DFT results

r2SCAN gives IrAl (CsCl prototype), Σ5 (310)[001] symmetric tilt GB, Cl on Al site (on the most open Al site of the GB, 1 solute/0.85 nm²) (remark: not checked against measurements) a solute binding energy relative to a substitutional site in bulk IrAl, negative if bound of -2.13 eV.
r2SCAN gives Cl substituting for Al at the metastable form of the coincidence interface of IrAl(110) with O-terminated α-quartz SiO2(0001) (substitution at the most open Al site, coverage one solute per 1.27 nm², 10 and 6 surface cells matched, relative rotation 0°, SiO2 strained 1.4% and -0.6%) (remark: not checked against measurements; an idealized interface, with no sites tried inside the SiO2; the partner has distorted; the clean interface may be only metastable; the host has moments that may be an artifact; the solute relaxes over 1 Å off that site) a solute binding energy relative to a substitutional site in bulk IrAl, negative if bound of -3.83 eV.
RPBE predicts that Ir on the Al site at the coincidence interface between IrAl(110) and Ta-terminated TaN(0001) in the WC structure (interface area per antisite atom 1.14 nm², commensurate at 9:16 surface cells, 5.9° twist, TaN strains -0.4% / -4.2%) (remark: not checked against measurements; an idealized interface, with no sites tried inside the TaN) has a segregation energy at the most stable site, relative to a substitutional site in bulk IrAl (negative = favorable segregation) of -2.25 eV.